{"compound": "amorphous In-Zn oxide (In:Zn = 1:1)", "system": "O atom (bonded to 2 In and 2 Zn; 3.64 Å from the defect) at an O vacancy holding two H (charge +2; as one H on metal and a hydroxyl; the missing O was bonded to 3 In and 1 Zn; nearest metals Zn at 1.9 Å, In at 2.2 Å, In at 2.2 Å, In at 2.7 Å and Zn at 3.3 Å)", "method": "r²SCAN", "remark": "such values missed their lab check; a learned potential made the glass; the structure isn't a minimum in HSE06", "nuclear quadrupole coupling constant C_Q of ¹⁷O [MHz]": -1.69, "ηQ": 0.50}
{"compound": "amorphous InGaZnO4 with a low mass density of 4.75 g cm⁻³", "system": "O atom (bonded to 2 In and 1 Ga; 2.79 Å from the defect) at interstitial H (charge +1; as a hydroxyl; nearest metals Ga at 2.4 Å, Ga at 2.6 Å, Zn at 2.7 Å, Zn at 2.9 Å and In at 3.2 Å)", "method": "LAK on r2SCAN geometries", "remark": "such values missed their lab check; a learned potential made the glass", "nuclear quadrupole coupling constant C_Q of ¹⁷O [MHz]": 4.60}
{"compound": "amorphous mixed oxide of indium, gallium and zinc in the atomic proportions 1:3:2", "system": "O atom (bonded to 2 Ga and 1 Zn at 1.87 to 2.01 Å), defect-free, melt-quenched sample 2", "method": "r2SCAN with semicore states", "remark": "such values missed their lab check; a learned potential made the glass", "nuclear quadrupole coupling constant C_Q of ¹⁷O [MHz]": 5.61}
{"compound": "a-In-Ga-O (cation ratio In:Ga = 3:1)", "system": "O atom (bonded to 4 In at 2.06 to 2.33 Å), defect-free, melt-quenched sample 2", "method": "r²SCAN", "remark": "such values missed their lab check; a learned potential made the glass", "nuclear quadrupole coupling constant C_Q of ¹⁷O [MHz]": -2.90, "ηQ": 0.29}
{"compound": "amorphous In-Ga-Zn oxide (In:Ga:Zn = 2:1:3)", "system": "O atom (bonded to 1 In, 1 Ga and 2 Zn; 3.16 Å from the defect) at an O vacancy holding two H (charge +2; as one H on metal and a hydroxyl; the missing O was bonded to 1 In and 3 Zn; nearest metals Zn at 1.7 Å, Zn at 2.2 Å, Zn at 2.2 Å, In at 2.5 Å and Zn at 3.0 Å)", "method": "LAK on r2SCAN geometries", "remark": "such values missed their lab check; a learned potential made the glass", "nuclear quadrupole coupling constant C_Q of ¹⁷O [MHz]": 1.95}
{"compound": "amorphous mixed oxide of indium, gallium and zinc in the atomic proportions 3:1:2", "system": "O atom (bonded to 1 In, 1 Ga and 1 Zn; 2.50 Å from the defect) at interstitial H (charge +1; as a hydroxyl; nearest metals Zn at 2.2 Å, Ga at 2.5 Å, In at 2.6 Å, In at 2.9 Å and In at 2.9 Å)", "method": "HSE06 on r2SCAN geometries", "remark": "such values missed their lab check; a learned potential made the glass", "nuclear quadrupole coupling constant C_Q of ¹⁷O [MHz]": 5.36}
{"compound": "a-In-Zn-O (cation ratio In:Zn = 1:3)", "system": "O atom (bonded to 4 Zn; 2.87 Å from the defect) at an O vacancy holding two H (charge 0; as two H on metals; the missing O was bonded to 1 In and 3 Zn; nearest metals Zn at 1.9 Å, Zn at 2.1 Å, Zn at 2.2 Å, In at 2.3 Å and Zn at 3.0 Å)", "method": "r²SCAN", "remark": "such values missed their lab check; a learned potential made the glass", "nuclear quadrupole coupling constant C_Q of ¹⁷O [MHz]": -2.29, "ηQ": 0.56}
{"compound": "amorphous In-Ga-Zn oxide (In:Ga:Zn = 3:2:1)", "system": "O atom (bonded to 2 In and 1 Ga at 1.85 to 2.25 Å), defect-free, quenched sample 1", "method": "LAK on r2SCAN geometries", "remark": "such values missed their lab check; a learned potential made the glass", "nuclear quadrupole coupling constant C_Q of ¹⁷O [MHz]": 4.79}
{"compound": "amorphous mixed oxide of indium, gallium and zinc in the atomic proportions 2:1:1", "system": "O atom (bonded to 3 In and 1 Zn; 3.84 Å from the defect) at interstitial H (charge -1; as a hydroxyl; nearest metals Zn at 2.5 Å, Zn at 2.6 Å, In at 2.6 Å, In at 2.8 Å and Ga at 2.8 Å)", "method": "LAK on r2SCAN geometries", "remark": "such values missed their lab check; a learned potential made the glass; metals trap two of the electrons, and in HSE06 such forms are almost never as stable as charge +1; includes a lasting rearrangement of the glass", "nuclear quadrupole coupling constant C_Q of ¹⁷O [MHz]": -1.36}
{"compound": "amorphous mixed oxide of indium, gallium and zinc in the atomic proportions 2:3:1", "system": "O atom (bonded to 2 In and 1 Ga; 3.20 Å from the defect) at an O vacancy holding one H (charge +1; as H on metal; the missing O was bonded to 1 In and 2 Ga; nearest metals Ga at 2.0 Å, In at 2.0 Å, Ga at 2.4 Å, Ga at 3.5 Å and Zn at 3.5 Å)", "method": "HSE06 on r2SCAN geometries", "remark": "such values missed their lab check; a learned potential made the glass", "nuclear quadrupole coupling constant C_Q of ¹⁷O [MHz]": 5.40}
{"compound": "a-In-Zn-O (cation ratio In:Zn = 2:1)", "system": "O atom (bonded to 4 In at 2.10 to 2.20 Å), defect-free, melt-quenched sample 1", "method": "r²SCAN", "remark": "such values missed their lab check; a learned potential made the glass", "nuclear quadrupole coupling constant C_Q of ¹⁷O [MHz]": -2.31, "ηQ": 0.68}
{"compound": "amorphous mixed oxide of indium, gallium and zinc in the atomic proportions 2:1:2", "system": "O atom (bonded to 3 In and 1 Zn; 2.80 Å from the defect) at interstitial H (charge -1; as a hydroxyl; nearest metals Zn at 2.6 Å, In at 2.7 Å, In at 2.7 Å, In at 2.8 Å and Zn at 3.0 Å)", "method": "HSE06 on r2SCAN geometries", "remark": "such values missed their lab check; a learned potential made the glass; metals trap two of the electrons, and in HSE06 such forms are almost never as stable as charge +1; includes a lasting rearrangement of the glass", "nuclear quadrupole coupling constant C_Q of ¹⁷O [MHz]": 2.87}
{"compound": "a-In-Ga-O (cation ratio In:Ga = 1:1)", "system": "O atom (bonded to 1 In and 2 Ga at 1.86 to 2.18 Å), defect-free, melt-quenched sample 3", "method": "HSE06 on r2SCAN geometries", "remark": "such values missed their lab check; a learned potential made the glass", "nuclear quadrupole coupling constant C_Q of ¹⁷O [MHz]": 5.89}
{"compound": "amorphous In-Zn oxide (In:Zn = 1:2)", "system": "O atom (bonded to 2 In and 1 Zn at 1.94 to 2.10 Å), defect-free, quenched sample 2", "method": "r²SCAN", "remark": "such values missed their lab check; a learned potential made the glass", "nuclear quadrupole coupling constant C_Q of ¹⁷O [MHz]": -3.78, "ηQ": 0.74}
{"compound": "a-Ga-Zn-O (cation ratio Ga:Zn = 1:1)", "system": "O atom (bonded to 2 Ga and 1 Zn; 2.61 Å from the defect) at interstitial H (charge -1; as H on metal; nearest metals Zn at 1.6 Å, Ga at 2.6 Å, Zn at 2.6 Å, Zn at 3.0 Å and Ga at 3.1 Å)", "method": "HSE06 on r2SCAN geometries", "remark": "such values missed their lab check; a learned potential made the glass; usually not the lowest form at this charge", "nuclear quadrupole coupling constant C_Q of ¹⁷O [MHz]": -5.33}
{"compound": "amorphous mixed oxide of indium, gallium and zinc in the atomic proportions 3:1:1", "system": "O atom (bonded to 4 In and 1 Zn; 2.66 Å from the defect) at an O vacancy holding one H (charge -1; as H on metal; the missing O was bonded to 2 In and 2 Zn; nearest metals Zn at 2.0 Å, In at 2.3 Å, In at 2.4 Å, Ga at 2.5 Å and Zn at 2.6 Å)", "method": "HSE06 on r2SCAN geometries", "remark": "such values missed their lab check; a learned potential made the glass; it may ionize in a larger cell; metals trap two of the electrons, and in HSE06 such forms are almost never as stable as charge +1", "nuclear quadrupole coupling constant C_Q of ¹⁷O [MHz]": -2.22}